{"compound": "Pd4AuIn", "space_group": "C2/m", "system": "at 3 GPa", "method": "r2SCAN+SOC", "volume [Å³/atom]": 16}
{"compound": "DyCa2O3", "space_group": "P-3m1", "method": "PBEsol", "volume [Å³/atom]": 14}
{"compound": "quaternary Heusler SnNiCoMn", "space_group": "F-43m", "system": "-0.5% isotropic strain within the (001) plane", "method": "HSE06", "volume [Å³/atom]": 14}
{"compound": "Cu2YMg", "space_group": "Fm-3m", "method": "PBEsol", "volume [Å³/atom]": 18}
{"compound": "Bi2O2S", "space_group": "Pnnm", "method": "PET-OMAD-S+D3(BJ) (machine-learned potential)", "remark": "doubtful", "volume [Å³/atom]": 17}
{"compound": "Sc2GeN", "space_group": "P63/mmc", "method": "LDA", "volume [Å³/atom]": 15}
{"compound": "Rb2Li2TeSe", "space_group": "Imma", "method": "PBEsol", "volume [Å³/atom]": 29}
{"compound": "Ge2SnTe4", "space_group": "C2/m", "method": "MS1", "volume [Å³/atom]": 30}